According to HSE06 on r²SCAN geometries, a Ga atom (bonded to 4 O; 3.64 Å from the defect) at an O vacancy holding two H (charge 0; as two H on metals; the missing O was bonded to 1 Ga and 2 Zn; nearest metals Ga at 1.8 Å, Zn at 2.0 Å, Zn at 2.8 Å, In at 2.9 Å and Ga at 3.7 Å) in amorphous InGaZnO4 of low density (4.75 g/cm³) (remark: such values missed their lab check; a learned potential made the glass) has a quadrupole coupling C_Q of ⁷¹Ga of -10.1 MHz.
According to r²SCAN, a Si dangling bond (backed by three O) near the interface of SiO2 on Si(001) (model 2) (2.6 Å into the amorphous SiO2 from interface 1, total charge 0, reaction: among the atoms of Si• + HCl, a step that breaks H-Cl and Si-H and forms Si-H and Si-Cl) (remark: one path at one site in one model; a more direct path may be much lower; only H's modes are counted, with one too many at the saddle; not checked against measurements) has a zero-point correction to the forward barrier (with hydrogen) of -0.024 eV, a zero-point correction to the forward barrier (with deuterium) of -0.017 eV, a zero-point correction to the reverse barrier (with hydrogen) of 0.117 eV, a zero-point correction to the reverse barrier (with deuterium) of 0.083 eV, a zero-point correction to the reaction energy (with hydrogen) of -0.141 eV and a zero-point correction to the reaction energy (with deuterium) of -0.100 eV.
According to LAK on r²SCAN geometries, a Ga atom (neighbours O at 1.83 and 1.85 Å; H at 1.58 Å; nearest metal In at 3.11 Å; 1.58 Å from the defect) at an O vacancy holding one H (charge 0; as H on metal; the missing O was bonded to 3 Ga; nearest metals Ga at 1.8 Å, Ga at 2.1 Å, Ga at 2.3 Å, Ga at 3.2 Å and Ga at 3.3 Å) in amorphous In-Ga oxide (In:Ga = 1:5) (remark: not checked against measurements; a learned potential made the glass; it may ionize in a larger cell; the isotropic part lacks core polarization; this form is never the stable one in HSE06) has an isotropic ⁶⁹Ga hyperfine coupling of 748 MHz, a principal ⁶⁹Ga hyperfine value (smallest in size) of 695 MHz, a principal ⁶⁹Ga hyperfine value (middle in size) of 695 MHz and a principal ⁶⁹Ga hyperfine value (largest in size) of 854 MHz.
At the HISS level, F interstitial in 1:3:6 (In:Ga:Zn) amorphous In-Ga-Zn oxide (at a site where it rests at charge -1 as a fluoride ion, with F bonded to Zn at 2.06 Å, Ga at 2.17 Å, Zn at 2.19 Å, Zn at 2.37 Å, Fermi level at the conduction band minimum, against ½F2) (remark: a learned potential made the glass; not checked against measurements; one site in one model) shows a formation energy (charge -1) of -3.35 eV.
According to optB88-vdW//r²SCAN+rVV10, the reaction O-H* + MoCp2H2 → O-MoH2(C5H5)* + CpH (MoCp2H2 = bis(cyclopentadienyl)dihydridomolybdenum) on a-TiO<sub>2</sub> (4.1 OH/nm²) (1.46 nm² cell) (remark: r2SCAN+rVV10 missed its lab check on barriers; a lower path may exist; one patch of a glass that a learned potential made) has an activation barrier (from the adsorbed state) of 1.30 eV and a transition-state energy (relative to the separated reactants) of -0.20 eV.
At the HSE06-D3(BJ)//r²SCAN+rVV10 level, the etch step (*O)2SiF2 + SF4(g) → (*O)SiF3 + *OSF3 (SF4 breaking the Si-O back bond; once the site has reacted with 1 HF) on hydroxylated α-cristobalite SiO<sub>2</sub>(101) (4.9 OH/nm², single silanols) (1.63 nm² cell) (remark: r2SCAN+rVV10 missed its lab check on barriers) shows an activation barrier (from the adsorbed state) of 1.28 eV, a transition-state energy (relative to the separated reactants) of 0.81 eV, a reverse barrier of 0.33 eV and an overall barrier (largest rise from any state to a later one) of 1.28 eV.
At the LDA level, an α-PbO<sub>2</sub>-type TiO<sub>2</sub> supercell of 12 formula units with 4 Ti replaced by Mg and another 8 by Ta (lowest arrangement found, stress-free) (remark: the same calculation in r2SCAN+rVV10 missed its lab check; these methods wrongly put other TiO2 phases below rutile; the α-PbO2-type cell's phonons weren't tested) shows an energy relative to the rutile phase of 29.9 meV per formula unit.
According to rev-vdW-DF2//r²SCAN+rVV10, tricarbonyl(2,3-dimethylbutadiene)ruthenium adsorbed on a full inhibitor layer of acetylacetone (enol) (bound by Hacac + NH2* → C5H7O2* + NH3; 3.4 per nm²) on amorphous Si3N4 with 4.3 NH2 and 4.3 NH per nm² (1.16 nm² cell) (remark: not checked against measurements; one patch of a glass that a learned potential made; the slab has a lower form) has a molecular adsorption energy (negative if bound) of -0.53 eV.
At the r²SCAN on HSE06 geometries level, a silicon–oxygen divacancy (Vac<sub>Si</sub>–Vac<sub>O</sub>) in zircon-type hafnium silicate (charge -3, spin 1/2, about Cs symmetry, nucleus: O with 1 Si at 1.62 Å and 2 Hf at 2.14 to 2.24 Å, 2.14 Å from the atom with the most spin) (remark: in a test radical the isotropic part was over 25% off the all-electron value) shows an isotropic ¹⁷O hyperfine coupling a of -39.0 MHz and an axial ¹⁷O hyperfine coupling b (A∥ = a + 2b) of -1.73 MHz.
At the PBEsol ΔSCF on r²SCAN+rVV10 geometries level, a Cu atom (bonded to 2 O and 2 C) of gaseous (hexafluoroacetylacetonato)(vinyltrimethylsilane)copper (Cu(hfac)(vtms)) (isolated molecule) (remark: its lab check passed, but lacked some of these elements; its calibration, in a metal, may not carry over; less sure for a transition metal in a compound) shows a core-level Cu 2p3/2 binding energy (from the vacuum level, calibrated to one measured line) of 939.71 eV.
According to ωB97X-D3(BJ), gaseous NbF5(AsH3)⁺ (doublet, in loosely held pieces, cation of: (arsine)pentafluoroniobium) has a Hirshfeld charge on the Nb atom of 1.21 e, a least positive Hirshfeld charge on one F atom of -0.25 e, a most positive Hirshfeld charge on one F atom of -0.18 e, a Hirshfeld spin population on the Nb atom of 0.01, a lowest Hirshfeld spin population on one F atom of 0.00 and a highest Hirshfeld spin population on one F atom of 0.08.
At the GGA-PBEsol level, t-phase Hf<sub>0.5</sub>Zr<sub>0.5</sub>O<sub>2</sub> (P42/nmc) with 6.25% Sr (cation-site basis) and 3.12% compensating O vacancies (O-site basis) (clamped to the polar phase's (111) plane at +2% biaxial strain, in its own lowest orientation, one quasi-random Hf15Zr15Sr2O62 cell) (remark: not checked against measurements; the tetragonal cell is distorted, and is tetragonal only on average) shows a mean optical permittivity of 5.21.
At the optB88-vdW//rev-vdW-DF2 level, the fragmentation of surface-bound C<sub>2</sub>H<sub>5</sub> into surface-bound CH<sub>3</sub> and CH<sub>2</sub> on the (001) face of beta-Mo<sub>2</sub>N terminated by molybdenum and nitrogen (remark: the same calculation in rev-vdW-DF2 missed its lab check) shows an activation barrier from the adsorbed reactant of 1.15 eV.
At the HSE06 on r²SCAN+rVV10 geometries level, polar orthorhombic (Pca21) HfO2 ((101) film at +1% biaxial strain, uniform polarization reversal through the tetragonal structure) shows a calculated band gap (at the transition state) of 6.41 eV.
At the r²SCAN+rVV10//rev-vdW-DF2 level, Al(EtCp)Cl2 adsorbed on Al-terminated RuAl(100) (remark: the same calculation in rev-vdW-DF2 missed its lab check on binding energies) shows a harmonic free energy of adsorption at 10 Pa (200 °C) of -0.89 eV, a harmonic free energy of adsorption at 10 Pa (300 °C) of -0.59 eV and a harmonic free energy of adsorption at 10 Pa (400 °C) of -0.29 eV.
At the r²SCAN ΔSCF on r²SCAN+rVV10 geometries level, an O atom (in C5O5W; bonded to C; O-C 1.15 Å; one of 3 alike) of reacted W(CO)6 (split into C5O5W (on Si) and CO (on Si)) on bare Si(100) in the p(2×2) buckled-dimer reconstruction (coverage 0.85 per nm²) (remark: its lab check passed, but had no case like this; other products may be lower) shows a core-level O 1s binding energy (from the vacuum level of the adsorbate-free surface, calibrated to one measured line) of 538.24 eV.
At the CCSD(T)//ωB97X-D3(BJ) level, the gas-phase dissociative ionization e⁻ + AlH(iPr) → AlH + iPr⁺ + 2 e⁻ (remark: not checked against measurements) shows a thermochemical threshold energy at 0 K of 8.91 eV.
According to r²SCAN+rVV10, (Mg, Mo) co-doped layered hexagonal AlN with 12.5% Mg and 4.17% Mo on the cation sites, layers held flat (stress-free, one quasi-random Al40Mg6Mo2N48 cell) has an effective coordination number of Al of 4.5, a mean bond length of Al of 1.945 Å, an effective coordination number of Mg of 4.8, a mean bond length of Mg of 2.072 Å, an effective coordination number of Mo of 4.4 and a mean bond length of Mo of 1.922 Å.
At the r²SCAN+rVV10 level, the removal of one surface atom as AlF3(g) on fluorinated α-Al<sub>2</sub>O<sub>3</sub> (0001) surface, bridging F density 15.3 nm⁻², following replacement of 2.2 O nm⁻² at 2 F per O (1.37 nm² cell) (remark: not checked against measurements; a rebuilt layer, which a real surface needn't reach; an upper bound) shows a removal energy (at the easiest site found, with any ligands taken from the surface) of 3.46 eV.
At the r²SCAN level, a S dopant on a Ni site (S<sub>Ni</sub>) in MnP-type nickel monosilicide (remark: not checked against measurements) shows a lowest principal value of the elastic dipole (positive if it expands the crystal) of 10.1 eV, a middle principal value of the elastic dipole (positive if it expands the crystal) of 14.4 eV and a highest principal value of the elastic dipole (positive if it expands the crystal) of 14.5 eV.
At the dielectric-dependent range-separated hybrid r²SCAN level, interstitial Fe inside the layer in free-standing monolayer 1T-SnS2 (remark: a further charge may be stable) shows a most stable charge with Fermi level in mid gap of 1 e, a highest stable charge of 1 e and a lowest stable charge of 0.00 e.
At the r²SCAN-D4/SMD//B3LYP-D4 with 12 explicit outer waters level, the reaction of [Fe(H<sub>2</sub>O)<sub>6</sub>]³⁺ with C<sub>4</sub>H<sub>4</sub>NO<sub>2</sub>⁻ in water to give [Fe(C<sub>4</sub>H<sub>5</sub>NO<sub>2</sub>)(OH)(H<sub>2</sub>O)<sub>4</sub>]²⁺ and H<sub>2</sub>O (ligand, in any protonation state: succinimidate) (remark: the same calculation in ωB97M-V/SMD missed its lab check; the method's mean absolute error on like measurements is 1.9 log units; a structure keeps a stray imaginary mode) shows a log10 of the binding constant at 25 °C of 7.0.
At the rev-vdW-DF2 with HSE06 band edges level, a Mg dopant on a Cd site (Mg<sub>Cd</sub>) in wurtzite cadmium sulfide (#186) (with the pure elements as reservoirs) (remark: not checked against measurements) shows a formation energy with Fermi level in mid gap of -1.74 eV and a most stable charge with Fermi level in mid gap of 0.00 e.
At the r²SCAN+rVV10 level, polar orthorhombic (Pca21) HfO2 with Al on 3.12% of the cation sites, Sc on 3.12% of the cation sites and compensating vacancies on 1.56% of the O sites (stress-free, one quasi-random Hf30AlScO63 cell, uniform polarization reversal with the polar and spacer layers swapping roles) (remark: another path to the same state is lower) shows a volume per cation site (at the transition state) of 35.06 Å³ and a calculated band gap (at the transition state) of 4.25 eV.
At the LC-ωPBE-D3(BJ)/SMD//B3LYP-D4 level, the aqueous cleavage of the Si-Cl bond of Si(SiH3)3-Cl (a cluster model of silicon after a halogen's etch) by F⁻ (3 further explicit waters, etchant at 1 mol/L, associative path) (remark: this method missed its lab check; no saddle was found, so a constrained structure stands in for it) shows a Gibbs energy of the second transition state relative to the separated reactants (Si-Cl breaks, 25 °C) of 37.3 kJ/mol.
According to RPBE, substitutional In (In<sub>Fe</sub>) in bcc iron (#229) has a local moment on the solute of -0.1 μB and a change in the total moment from the defect of -1.5 μB.
At the r²SCAN level, Ta at the (11-21)[1-100] symmetric tilt grain boundary in hcp Ru (substituting for Ru, 1.19 solute atoms per nm²) shows a shortest Ta-Ru distance of 2.57 Å, a Bader charge of the Ta solute of 1.40 e and an expansion normal to the boundary, relative to the clean one of 0.02 Å.
According to ωB97X-D3(BJ), gaseous GaOI⁻ (doublet, anion of: iodooxogallium) has a Ga-O distance of 1.709 Å, a Ga-I distance of 2.687 Å and a I-Ga-O angle of 126 degrees.
At the PBE0-D3(BJ) on r²SCAN+rVV10 geometries level, the reaction In-O + H2O → In-OH + H-O of one molecule with one In-O bond in a-In<sub>2</sub>O<sub>3</sub> (lowest found in a search over such bonds) (remark: the same calculation in r2SCAN+rVV10 missed its lab check on reaction energies; a learned potential made the glass; the search is unsure in glasses with a metal; the attacked bond doesn't fully break) shows a reaction energy (from the free gas and the empty glass, negative if favourable) of -0.75 eV.
At the LAK on r²SCAN geometries level, an In atom (bonded to 5 O; to 6 O without the defect; 2.59 Å from the defect) at interstitial H (charge -1; as a hydroxyl; nearest metals In at 2.5 Å, Zn at 2.6 Å, Ga at 2.6 Å, In at 2.6 Å and In at 3.0 Å) in amorphous In-Ga-Zn-O (In:Ga:Zn = 2:1:1) (remark: such values missed their lab check, which had only other elements; a learned potential made the glass; it may ionize in a larger cell; metals trap two of the electrons, and in HSE06 such forms are almost never as stable as charge +1; includes a lasting rearrangement of the glass) shows a quadrupole coupling C_Q of ¹¹⁵In of -160 MHz.
At the RPBE//rev-vdW-DF2 level, the reaction Mo(N(CH3)2)3* → Mo(N(CH3)2)2* + N(CH3)2* on Mo(111) (remark: the top lies below the separated reactants or products) shows an activation barrier from the adsorbed reactant of -0.01 eV.
According to RPBE, substitutional Sc (Sc<sub>Pt</sub>) in platinum (Pt) (remark: the same calculation in PBEsol missed its lab check) has an isotropic principal value of the elastic dipole (positive if it expands the crystal) of 3.3 eV.